formula; system; method; remark; result
near-interface oxygen vacancy in a-HfO2/a-InGaZn4O7; site with 1 Ga, 1 In and 2 Zn neighbors in amorphous InGaZn4O7, 6.6 Å away from interface 2; HSE06; "one site in one model; one charge is only metastable; the glass itself may hold the carrier; a lower structure may be missing; this method missed its lab check"; "transition level above valence band of amorphous HfO2 (+2/0) 2.59 eV; transition level below conduction band of amorphous HfO2 (+2/0) 2.96 eV"
missing O atom with F added, near the boundary of amorphous HfO2 on amorphous SiO2; within non-crystalline HfO2, 0.3 Å from interface no. 1; TASK; "one site in one model; a metastable level in HSE06; its depth differs with its charge; the same calculation in HSE06 missed its lab check"; transition level above valence band of amorphous HfO2 (+1/0) 4.58 eV
interstitial H atom in the vicinity of the a-HfO2/a-Al2O3 interface; site in a-Al2O3 at 0.3 Å from interface no. 2, bound to 1 O in the +1 state and to 2 Hf in the -1 state; HSE06; "one site in one model; a metastable level; its depth differs with its charge; this method missed its lab check"; "transition level above valence band of amorphous HfO2 (+1/0) 5.18 eV; transition level below conduction band of amorphous HfO2 (+1/0) 0.38 eV; transition level above valence band of amorphous Al2O3 (+1/0) 4.95 eV; transition level below conduction band of amorphous Al2O3 (+1/0) 0.49 eV"